DFT results

We ran rev-vdW-DF2 on the reaction MoO2Br2* → MoO2Br* + Br* on Si-terminated tetragonal MoSi2(112) precovered with 16.9 Si per nm² (1.24 nm² cell) (remark: the layer has a lower arrangement that the search missed; the surface itself rearranges; counts from the reactant's rearranged layer; the top may be too high, as its layer is in a higher form than the reactant's) and found that its breaking Mo-Br bond distance at the TS is 3.33 Å, its imaginary frequency of the transition state (magnitude, rigid slab) is 16 cm-1, its q_ads(TS), net Bader charge is -1.51 e and its ZPE(TS) − ZPE(reactant state) is -0.01 eV.